Task: estimate the r2SCAN+U result for trigonal NiO9Ru2Sr3 in P-3m1, No. 164.
Answer: electron density of states mass 11 m_e, effective density of conduction states at 300 K 9e+20 per cm³, distance to the next conduction band of its spin 0.01 eV, hole mass 3.8 m_e, hole density of states mass 14 m_e and effective density of valence states at 300 K 1.3e+21 per cm³

Task: estimate the r2SCAN+rVV10 result for TlYSiS4 in P21/m.
Answer: electrons per atom (filled shells, Tl 6s) 1.9, band centre from the valence band top (filled shells, Tl 6s) -3.67 eV, electrons per atom (filled shells, Tl 6p) 0.8, electrons per atom (filled shells, Y 4d) 1.7, electrons per atom (filled shells, Si 3p) 2.2 and electrons per atom (filled shells, S 3p) 4.7

Task: estimate the r2SCAN+rVV10 result for W2MoTe4Se2 in P3m1.
Answer: gap slope with pressure 49.4 meV/GPa, calculated gap slope with log volume -1.56 eV, calculated least direct gap slope with log volume -1.56 eV and hydrostatic bulk modulus 31.6 GPa

Task: estimate the DFT (r2SCAN) result for monoclinic In12Mg5Sn2 in C2/m, No. 12.
Answer: resistivity times mean free path along worst axis 16.1 ×10⁻¹⁶ Ω m²

Task: estimate the DFT (r2SCAN) result for orthorhombic ordered NiSn0.5Ge0.5 in Pbcm, No. 57.
Answer: bulk modulus 129 GPa

Q: What does r2SCAN+SOC give for Li3CaCuN2 in Imma?
A: The valence spin splitting is 0.00 meV, the valence spin splitting coefficient α is 0.00 eV Å, the conduction spin splitting is 0.00 meV and the conduction spin splitting coefficient α is 0.00 eV Å.

Q: What does r2SCAN shifted to the HSE06 gap give for ZnBeSe2 in Cm?
A: The refractive index at 589 nm (along b) is 2.51, the refractive index at 589 nm (at 4° from a) is 2.51 and the refractive index at 589 nm (nearly perpendicular to the ab plane) is 2.54.

Task: estimate the DFT (r2SCAN) result for La2Rh3PtGe4 in P-4m2.
Answer: elastic constant (C11) 199 GPa, elastic constant (C12) 89.7 GPa, elastic constant (C13) 125 GPa, elastic constant (C33) 194 GPa, elastic constant (C44) 63.8 GPa and elastic constant (C66) 17.1 GPa